Calculated properties

According to DFT (r2SCAN), TmCuSn (space group P63/mmc) has a Re(ε) at 633 nm of -5.9 and an ε″(633 nm) of 18.
At the DFT (r2SCAN) level, Sc4Pt2Sn (space group P63/mmc) shows a Re(ε) at 633 nm of 0.22 and an ε″(633 nm) of 12.
According to DFT (r2SCAN), tetragonal LaZnAl3 (space group I-4m2) has a Re(ε) at 633 nm of 0.43 and an ε″(633 nm) of 27.
According to DFT (r2SCAN), tetragonal Ta2Nb2Tc (space group I4/mmm) has a Re(ε) at 633 nm of 0.06 and an ε″(633 nm) of 25.
According to DFT (r2SCAN), monoclinic ZnGa5Al6 (space group C2/m) has a Re(ε) at 633 nm of -62 and an ε″(633 nm) of 21.
At the r2SCAN+rVV10 level, trigonal NbVCTe2 (space group P3m1) shows a Re(ε) at 633 nm of 12 and an ε″(633 nm) of 16.
According to DFT (r2SCAN), tetragonal Zr6InAl (space group P4/mmm) has a Re(ε) at 633 nm of 0.67 and an ε″(633 nm) of 21.
At the DFT (r2SCAN) level, Ta6WAl (space group Pm-3) shows a Re(ε) at 633 nm of -6.7 and an ε″(633 nm) of 26.
According to DFT (r2SCAN), orthorhombic In (space group Fddd) has a Re(ε) at 633 nm of -40 and an ε″(633 nm) of 19.
At the DFT (r2SCAN) level, rhombohedral K3Pd3P2 (space group R-3m) shows a Re(ε) at 633 nm of 1.8 and an ε″(633 nm) of 3.7.
At the DFT (r2SCAN) level, tetragonal ScRhPt6 (space group P4/mmm) shows a Re(ε) at 633 nm of -0.91 and an ε″(633 nm) of 29.
At the DFT (r2SCAN) level, monoclinic RhBi2 (space group P2_1/c) shows a Re(ε) at 633 nm of 11 and an ε″(633 nm) of 30.